First-principles data

gallium mononitride (GaN), rhenium-for-gallium substitution (Re_{Ga}), charge +1, spin 1/2, about Cs symmetry, nucleus: Ga with 4 N at 1.93 to 1.97 Å, 3.15 Å from the atom with the most spin; PBEsol on HSE06 geometries (remark: the isotropic part lacks core polarization); Fermi contact term for ⁶⁹Ga -10.0 MHz; Ga-69 dipolar hyperfine constant A_dip (A∥ = A_iso + 2A_dip) 0.48 MHz
monoclinic gallium sesquioxide, strontium-for-gallium substitution (Sr_{Ga}), charge 0, spin 1/2, on the Ga site with 6 O at a mean 2.00 Å, about C1 symmetry, nucleus: Ga with 6 O at 1.93 to 2.06 Å, 4.1 Å from the atom with the most spin; PBEsol on HSE06 geometries (remark: a lower, rearranged state exists; the isotropic part lacks core polarization); Fermi contact term for ⁶⁹Ga -22.5 MHz; Ga-69 dipolar hyperfine constant A_dip (A∥ = A_iso + 2A_dip) 1.98 MHz